BaPdAgGa [R3m] by PET-OMat-S (machine-learned potential) -> B0 47 GPa
Sc6Pd3LiAg2 [Immm] by SevenNet-0 (machine-learned potential) -> B0 83 GPa
ScAl5N6 [P3m1] by PBEsol -> B0 187 GPa
CuHg2AlSe4 [I-4] by PBEsol -> B0 61 GPa
SnPb2SiO8 [Cmmm] by PBEsol -> B0 176 GPa
InGa2Al3Se3S3 [P31m] by PET-MAD-S 1.6+D3(BJ) (machine-learned potential) -> B0 32 GPa
Ti2TaSn [P4/mmm] by PET-OMat-S (machine-learned potential) -> B0 127 GPa
PbHfSe3 [P-1] by PET-MAD-S 1.6 (machine-learned potential) -> B0 24 GPa
CrFe2Pd2 [I4/mmm] by PET-OMat-S (machine-learned potential) -> B0 177 GPa
SrPbSO6 [P312] by LDA -> B0 110 GPa
PNSe [I212121] by PBEsol -> B0 29 GPa
B3N2P [I-4m2] by PET-OMat-S (machine-learned potential) -> B0 255 GPa
ReAlGe [P4/nmm] by PET-OMAD-S (machine-learned potential) -> B0 190 GPa
CdHg4Te5 [Imm2] by PBEsol -> B0 42 GPa
Ti7Ge [Pm-3] by PBEsol -> B0 120 GPa
ZnCN2 [R-3m] by PBEsol -> B0 124 GPa
InGa5AlAs7 [R3m] by PET-MAD-S 1.6 (machine-learned potential) -> B0 62 GPa
HfCo2Cu [P4/mmm] by MACE-MPA-0 (machine-learned potential) -> B0 181 GPa
HfNbSi2C4 [P3m1] by PBEsol -> B0 188 GPa
Mg3MnFe2Pt6 [Cmmm] by MACE-MPA-0 (machine-learned potential) (remark: not the ground state) -> B0 151 GPa
Sc3Pd2Cu [P4/mmm] by PET-OMat-S (machine-learned potential) -> B0 100 GPa
MgCd3Te2S2 [Fmm2] by AM05 -> B0 46 GPa
CdZn2HgSTe3 [Amm2] by PBEsol -> B0 49 GPa
ScInZr2C4 [Cmmm] by PBEsol -> B0 192 GPa